| Formula | Space group | Method | Linear pressure coefficient of E_g [meV/GPa] | Computed ∂E_g/∂(ln V) [eV] | Computed volume deformation potential of the minimum direct band gap [eV] | d ln M/d ln V | Bulk modulus (K) [GPa] |
|---|---|---|---|---|---|---|---|
| Tl₂Cu(CO₃)₂ | P2₁/c, #14 | r2SCAN meta-GGA | -20.3 | 0.54 | 0.53 | 0.00 | 26.6 |